When Zn substituting for Si near the a-SiO2/a-InGaZnO4 interface (0.8 Å into the amorphous SiO2 from interface 2, at a site bonded to 4 O) is calculated with HISS (remark: one site in one model; a metastable level in HSE06; includes a wider rearrangement of the stack; not converged with the cell's size; the same calculation in HSE06 missed its lab check), the trap energy ET − EV for the -1/-2 transition, with respect to the a-InGaZnO4 valence band is 2.19 eV.